HfSc2SiO7 (space group Cm, no. 8), neutral point defect Vac_O (site 5 of 5), 44-atom cell, from the pure elements / TM (remark: doubtful: it includes the strain energy of another functional's geometry) / formation energy: 6.4 eV
In3Ag2Au3 (space group C2/m, no. 12), neutral point defect Au_In (next to 3 Ag, 5 Au and 2 In), 24-atom cell, from the pure elements / r²SCAN+SOC (remark: doubtful: it includes the strain energy of another functional's geometry) / formation energy: 0.3 eV
Ir4ZrMg3 (space group Im-3m, no. 229), neutral point defect Vac_Zr, 32-atom cell, from the pure elements / r2SCAN / formation energy: 5.7 eV
Y6AsSb5 (space group C2/m, no. 12), neutral point defect Y_Sb (site 2 of 3), 36-atom cell, from the pure elements / r2SCAN / formation energy: 5.0 eV
GaAuAg2F6 (space group C2/m, no. 12), neutral point defect O_i, 30-atom cell, from the pure elements / r2SCAN / formation energy: 1.7 eV
Ti3ZrN (space group Pm-3m, no. 221), neutral point defect Vac_Ti, 40-atom cell, from the pure elements / HSE06 (remark: doubtful: it includes the strain energy of another functional's geometry) / formation energy: 3.4 eV
Al3Ga3N5P (space group Pm, no. 6), neutral point defect Vac_Ga (site 2 of 3), 24-atom cell, from the pure elements / PBEsol / formation energy: 2.2 eV
Ca2PtGe2 (space group C2/m), neutral Ca vacancy (8-fold site), 30-atom cell, from the pure elements / optB88-vdW (remark: doubtful: it includes the strain energy of another functional's geometry) / formation energy: 2.9 eV
In6Pd6Sr (space group C2/m, no. 12), neutral point defect Pd_i, 26-atom cell, from the pure elements / AM05 (remark: doubtful: it includes the strain energy of another functional's geometry) / formation energy: 0.7 eV
Sn3SiGe4 (space group Amm2, no. 38), neutral point defect Vac_Sn (next to 2 Ge, 1 Si and 1 Sn), 32-atom cell, from the pure elements / r²SCAN+D3(BJ) (remark: doubtful: a label or description may not fit the structure that was computed) / formation energy: 1.9 eV
Al2SSe2 (space group Imm2), neutral S interstitial, 45-atom cell, from the pure elements / HSE06 / formation energy: 1.0 eV
NbZr3S8 (space group R-3m, no. 166), neutral point defect Vac_S (next to 3 Zr), 24-atom cell, from the pure elements / rVV10 / formation energy: 3.8 eV
La2Pt2SbP (space group P3m1), neutral P-on-Pt antisite (next to 3 Sb), 24-atom cell, from the pure elements / LDA (remark: doubtful: it includes the strain energy of another functional's geometry) / formation energy: 1.5 eV
GaCuPdCa (space group R3m, no. 160), neutral point defect Ca_Pd, 32-atom cell, from the pure elements / PET-OMat-S (machine-learned potential) / formation energy: 1.5 eV
Pt3ZrMg2 (space group P4/mmm, no. 123), neutral point defect Zr_Pt (next to 8 Mg and 4 Pt), 24-atom cell, from the pure elements / r2SCAN / formation energy: 3.0 eV
Sn4Ge2S3Te3 (space group Pm, no. 6), neutral point defect Sn_Te (next to 6 Sn), 24-atom cell, from the pure elements / HSE06 (remark: doubtful: it includes the strain energy of another functional's geometry) / formation energy: 1.5 eV